{"compound": "In2HfSiO7", "space_group": "Cm", "method": "DFT (PBEsol)", "remark": "doubtful", "hole mass (harmonic mean over directions) [m_e]": 3.104}
{"compound": "Bi2OS2", "space_group": "P4/nmm", "system": "sheet, 2 layers", "method": "DFT-LDA", "hole mass (harmonic mean over directions) [m_e]": 0.098}
{"compound": "Ga4TeSeS2", "space_group": "Cm, No. 8", "system": "2D sheet, number of layers: 1", "method": "DFT-LDA", "hole mass (harmonic mean over directions) [m_e]": 0.196}
{"compound": "InAlO3", "space_group": "R32, No. 155", "method": "DFT (PBEsol)", "remark": "doubtful", "hole mass (harmonic mean over directions) [m_e]": 1.803}